Compound & Symmetry & System & Functional & Minimum optical phonon frequency ω$_{min}$ at the Γ point (imaginary modes negative) [cm⁻¹] \\
\hline
Zn$_5$Se$_4$Te & I-4m2 & (100) plane strained biaxially by +1% & PET-OMAD-S+D3(BJ) (machine-learned potential) & 44.17 \\